When monoclinic Co2As2O7 (cobalt pyroarsenate) (Cc) is calculated with r²SCAN+U, the theoretical density is 4.73 g/cm^3 and the energy relative to the most stable decomposition products is 17 meV per atom.

When tetragonal Ca2SbF2 (I4/mmm) (spin-restricted) is calculated with r²SCAN, the mean atomic volume is 19.6 Å³/atom.